Simulation summary

Compound  Case  Theory  Remark  Result
MoF5(ads) → MoF4(ads) + F(ads) on Mo(110) at a CH3 precoverage of 7.1 nm⁻²  surface cell area 1.12 nm²  rev-vdW-DF2  the barrier may be too high, as the path starts above the reactants' lowest state  Mo-F distance in the transition state (breaking bond) 2.47 Å; magnitude of the transition state's imaginary frequency (rigid slab) 80 cm-1; net Bader charge on the adsorbate in the transition state -1.83 e; zero-point correction to the forward barrier -0.02 eV
F elimination from adsorbed MoF6 to adsorbed MoF5 on Si-terminated Mo3Si(110) already carrying 14.8 F/nm²  surface cell area 1.35 nm²  rev-vdW-DF2  the layer has a lower arrangement that the search missed; the saddle has no imaginary mode on a rigid slab; the surface itself rearranges; the layer rearranges into a higher form than its reference, and a lower one may exist; may include a further rebuilding of the surface  Mo-F distance in the transition state (breaking bond) 3.18 Å; net Bader charge on the adsorbate in the transition state -1.05 e; zero-point correction to the forward barrier -0.02 eV